Calculated properties

Cr3TeO8 in Immm
functional: r2SCAN+U
crystal density: 5.58 g/cc

ordered In₀.₂₅Al₀.₇₅As in I4̄2m, No. 121
functional: HSE06
theoretical energy band gap: 2.14 eV

TcMn₆Ir₆ in Pmmm, No. 47
functional: r2SCAN
theoretical energy band gap: 0.00 eV

Na₂PbO₃ in C2/m, No. 12
functional: PBE
atomic volume: 13.7 Å³/atom

LiPdF₃ in R3c, No. 161
functional: r2SCAN
crystal density: 4.79 g/cc
ΔE vs. competing phases: 30 meV/atom
cohesive energy of the solid: 3.75 eV/atom

ordered BeIn₀.₇₅Al₁.₂₅S₄ in Pm, No. 6
functional: r2SCAN
magnetic moment: 0.00 Bohr magnetons per atom

ordered Sr₀.₈Ca₀.₂O in R3̄m, No. 166
functional: HSE06
atomic volume: 16.4 Å³/atom

CaAu₂Al in R3̄m, No. 166
functional: r2SCAN
atomic volume: 21.7 Å³/atom